Calculated properties

LaMgGa4 (P6/mmm) / r2SCAN / computed bandgap: 0.00 eV
tetragonal GeNbSc (P4/nmm) / PBEsol / computed bandgap: 0.00 eV
hexagonal Ga₃Ta₂Zr₃ (P6₃/mcm) / r²SCAN+rVV10 / computed bandgap: 0.00 eV
triclinic Ag₂CdSSe₃Sn (P1) / HSE06 / computed bandgap: 1.15 eV